PET-OMat-S+D3(BJ) (machine-learned potential) gives 1T-PtS₂ (space group P3̄m1) (+2.25% [11̄00]/[0001] shear strain) (remark: doubtful: it relaxed to a cell whose proportions differ from the given one's by over 8%) an elastic strain energy of 1.045 meV atom⁻¹ and a shear stress component of 0.934 GPa.
MACE-MPA-0 (machine-learned potential) gives ordered Mg₀.₅Zn₀.₅O (space group I4̄2d) (+1.5% biaxial strain parallel to (001), zero out-of-plane strain) an elastic strain energy of 4.246 meV atom⁻¹ and a half-trace of the in-plane stress tensor (compression negative) of 3.559 GPa.
r²SCAN gives BaPdS₂ (space group Cmcm) ((001) biaxial strain, ε = -3%) an elastic strain energy of 17.30 meV atom⁻¹ and a half-trace of the in-plane stress tensor (compression negative) of -3.687 GPa.
MS2 predicts that Zr₂Co₂Li (space group Immm) (under uniaxial strain of -3% in the [010] direction) has an elastic strain energy of 6.195 meV atom⁻¹ and a uniaxial tensile stress (negative in compression) of -4.085 GPa.
PET-OMAD-S (machine-learned potential) predicts that InAl₅Sb₆ (space group Pm) ((001) biaxial strain, ε = +0.5%) has an elastic strain energy of 0.552 meV atom⁻¹ and a half-trace of the in-plane stress tensor (compression negative) of 0.565 GPa.
SevenNet-l3i5 (machine-learned potential) gives vysotskite (PdS) (space group P4₂/m) (under uniaxial strain of +1.2% in the [100] direction) an elastic strain energy of 0.478 meV atom⁻¹ and a uniaxial tensile stress (negative in compression) of 0.728 GPa.
SevenNet-0 (machine-learned potential) predicts that LiFeBr₂I₂ (space group C2) (+1.5% biaxial strain parallel to (001), zero out-of-plane strain) has an elastic strain energy of 0.884 meV atom⁻¹ and a half-trace of the in-plane stress tensor (compression negative) of 0.238 GPa.
GFN1-xTB (tight binding) gives Ga3AlPAs3 (space group Pmm2) (-3% uniaxial strain along [100]) an elastic strain energy of 5.523 meV atom⁻¹ and a uniaxial tensile stress (negative in compression) of -2.695 GPa.
N12 predicts that Pb₆SSe₄Te (space group P3m1) ((0001) biaxial strain, ε = -2.4%) has an elastic strain energy of 8.169 meV atom⁻¹ and a half-trace of the in-plane stress tensor (compression negative) of -1.796 GPa.
PET-OMat-S (machine-learned potential) predicts that NbCo₂ (space group P6₃/mmc) (-4.5% biaxial strain parallel to (101̄0), zero out-of-plane strain) has an elastic strain energy of 91.04 meV atom⁻¹ and a half-trace of the in-plane stress tensor (compression negative) of -29.18 GPa.
PET-MAD-S 1.6 (machine-learned potential) predicts that TaRh₂ (space group Cmmm) ((100) biaxial strain, ε = -0.75%) has an elastic strain energy of 1.808 meV atom⁻¹ and a half-trace of the in-plane stress tensor (compression negative) of -2.481 GPa.
r²SCAN gives Ca₂SnO₄ (space group Pbam) (+3% biaxial strain parallel to (100), zero out-of-plane strain) (remark: doubtful: two programs disagree under PBEsol) an elastic strain energy of 20.75 meV atom⁻¹.